Q: What does r2SCAN meta-GGA give for the (100) face of CaMnRuGe2 (calcium manganese ruthenium germanide) [I-4m2] (6.0-Å-thick slab)?
A: The net magnetic moment is 0.67 μB per atom.

Q: What does r2SCAN+D3(BJ) give for MnTa2S6 (manganese tantalum sulfide) [C2/m]?
A: The net magnetic moment is 0.13 μB per atom.

Task: estimate the rVV10 result for a nanosheet of V2CdCl6 (vanadium cadmium chloride) [C2/m] (1-layer) (remark: not the ground state).
Answer: net magnetic moment 0.67 μB per atom

Task: estimate the r2SCAN meta-GGA result for a (10-10) thin film of triiron aluminide (Fe3Al) (~9 Å slab cut parallel to {10-10} of the hexagonal parent structure, with Mn occupying the outermost Fe sites).
Answer: net magnetic moment 1.85 μB per atom

Q: What does r2SCAN meta-GGA give for the (101) face of EuCo2P2 (europium cobalt phosphide) [I4/mmm] (10.6-Å-thick slab)?
A: The net magnetic moment is 1.43 μB per atom.

Q: What does DFT (PBEsol) give for the (010) face of Mn-Fe compound MnFe7 [Cmmm] (9.8-Å-thick slab) (remark: doubtful)?
A: The net magnetic moment is 1.95 μB per atom.

Task: estimate the DFT-LDA result for a nanosheet of Co2Te2ClBr [Pmm2] (2 layers thick).
Answer: net magnetic moment 0.00 μB per atom

Task: estimate the HSE06 hybrid DFT result for the Co-Ir-Cu-Al compound CoIr5Cu2Al6 [Pm].
Answer: net magnetic moment 0.16 μB per atom

Q: What does HSE12s give for the (11-20) surface of Mn4AuC2As [P-6m2] (5.9 Å film)?
A: The net magnetic moment is 1.87 μB per atom.

Q: What does r2SCAN+rVV10 give for the (110) surface of Mg2Cr2O7 [C2/m] (9.9 Å film)?
A: The net magnetic moment is 0.18 μB per atom.

Task: estimate the r2SCAN meta-GGA result for the Pt-Ni-Zn compound Pt6Ni5Zn [Immm].
Answer: net magnetic moment 0.54 μB per atom

Task: estimate the DFT-LDA result for the (001) face of Cd2CuP2O8 [P-1] (19.5-Å-thick slab).
Answer: net magnetic moment 0.08 μB per atom

Q: What does DFT (PBEsol) give for a (001) thin film of Co-Ni compound CoNi2 (≈10-Å-thick layer)?
A: The net magnetic moment is 1.06 μB per atom.

Task: estimate the r2SCAN+D3(BJ) result for Nb2WVS8 (niobium tungsten vanadium sulfide) [Pmm2] (remark: doubtful).
Answer: net magnetic moment 0.20 μB per atom

Q: What does r2SCAN meta-GGA give for the (100) face of KMnSb (potassium manganese antimonide) [P4/nmm] (6.8-Å-thick slab) (remark: not the ground state)?
A: The net magnetic moment is 1.22 μB per atom.

Task: estimate the r2SCAN meta-GGA result for Zr2Ir2CoNiAl2 [P-4m2].
Answer: net magnetic moment 0.21 μB per atom